Computed values

SrPt₂AlGe (P4/nmm, tetragonal) by DFT-r2SCAN (remark: metallic, and in good metals electrons carry most of the heat) -> Pugh ratio (K/G) 4.07, longitudinal acoustic velocity 3.78 km s⁻¹, transverse acoustic velocity 1.63 km s⁻¹, mean acoustic wave velocity 1.84 km s⁻¹, Debye temperature θ_D 203 K, minimum lattice thermal conductivity 0.54 W/m-K
ordered InTe₀.₅S₂.₅ (P1, triclinic) by r2SCAN+rVV10 -> Pugh ratio (K/G) 2.18, longitudinal acoustic velocity 3.05 km s⁻¹, transverse acoustic velocity 1.63 km s⁻¹, mean acoustic wave velocity 1.82 km s⁻¹, Debye temperature θ_D 179 K, minimum lattice thermal conductivity 0.38 W/m-K
LaSb₃ (Pm3̄m, cubic) by r2SCAN+rVV10 (remark: metallic, and in good metals electrons carry most of the heat) -> Pugh ratio (K/G) 3.91, longitudinal acoustic velocity 3.38 km s⁻¹, transverse acoustic velocity 1.48 km s⁻¹, mean acoustic wave velocity 1.67 km s⁻¹, Debye temperature θ_D 164 K, minimum lattice thermal conductivity 0.38 W/m-K
ZrFe4Rh (F-43m) by DFT-r2SCAN (remark: metallic, and in good metals electrons carry most of the heat) -> Pugh ratio (K/G) 2.17, longitudinal acoustic velocity 5.77 km s⁻¹, transverse acoustic velocity 3.09 km s⁻¹, mean acoustic wave velocity 3.45 km s⁻¹, Debye temperature θ_D 428 K, minimum lattice thermal conductivity 1.2 W/m-K